Y$_{3}$Si$_{6}$N$_{11}$ [#100], +1.5% biaxial strain in the (001) plane
functional: DFT (r2SCAN)
CBM effective mass: 1.51 m_e

CdSbGaS4 [I-4]
functional: DFT-PBE
CBM effective mass: 0.50 m_e

MgLaYO4 [I4mm]
functional: SCAN
CBM effective mass: 0.54 m_e

YSc4GaN6 [C2], on the lattice of YSc4InN6
functional: DFT (r2SCAN)
remark: doubtful
CBM effective mass: 0.34 m_e

Li$_{4}$TaBiNb$_{2}$O$_{12}$ [#146]
functional: r²SCAN+D3(BJ)
CBM effective mass: 2.40 m_e

Hf$_{2}$ZrTiO$_{8}$ [#115]
functional: DFT-PBE
remark: doubtful: the differences between the cells may be largely numerical noise or rounding
CBM effective mass: 1.33 m_e

In$_{2}$Ge$_{4}$O$_{11}$ [#2]
functional: r²SCAN+D3(BJ)
CBM effective mass: 0.33 m_e

In3GaP4 [P-43m], -2% biaxial strain in the (001) plane
functional: DFT-PBEsol
CBM effective mass: 0.07 m_e

Cr$_{4}$S$_{3}$Se$_{3}$ [#146], -0.8% uniaxial strain along [0001]
functional: DFT-PBEsol
remark: doubtful: the gap is so narrow that the bands may be inverted
CBM effective mass: 0.25 m_e

alpha-Al$_{2}$O$_{3}$, -1.2% biaxial strain in the (0001) plane
functional: DFT-PBE
CBM effective mass: 0.38 m_e

MgScGaO$_{4}$ [#160], +4.5% uniaxial strain along [0001]
functional: DFT (LDA)
CBM effective mass: 0.39 m_e

hexagonal diamond Si [#194], +1.5% biaxial strain in the (0001) plane
functional: SCC-DFTB (tight binding)
CBM effective mass: 0.09 m_e
experiment: unstrained Si (phase not stated): electron mass 0.19 m_e (light electrons (smaller of two masses))

Li$_{5}$PS$_{4}$Cl$_{2}$ [#38], +0.5% biaxial strain in the (001) plane
functional: DFT (r2SCAN)
CBM effective mass: 1.20 m_e

ScInN$_{2}$ [#123]
functional: DFT-PBEsol
CBM effective mass: 0.11 m_e

ScSb$_{3}$SeTe$_{5}$ [#8]
functional: DFT (LDA)
remark: doubtful
CBM effective mass: 0.23 m_e

BaSrZrTiO$_{6}$ [#25]
functional: DFT-PBEsol
CBM effective mass: 0.61 m_e

Te2Ta2O9 [Fdd2]
functional: DFT-PBEsol
CBM effective mass: 0.91 m_e

SnSiO$_{4}$ [#9], +1.2% uniaxial strain along [010]
functional: LAK
CBM effective mass: 0.50 m_e

Cd$_{3}$ZnSe$_{4}$ [#156], -2.25% biaxial strain in the (0001) plane
functional: DFT-PBE
CBM effective mass: 0.07 m_e

SrCdS$_{2}$O$_{8}$ [#38]
functional: mBJ
CBM effective mass: 0.67 m_e

SrAl$_{2}$ZrO$_{6}$ [#121]
functional: DFT-PBEsol
CBM effective mass: 1.26 m_e

wurtzite BN
functional: DFT-PBE
CBM effective mass: 0.42 m_e

Ba$_{2}$ZrPbO$_{6}$ [#123]
functional: DFT-PBE
CBM effective mass: 0.29 m_e

SnSi$_{3}$O$_{8}$ [#5], at 5 GPa
functional: DFT-PBEsol
CBM effective mass: 0.61 m_e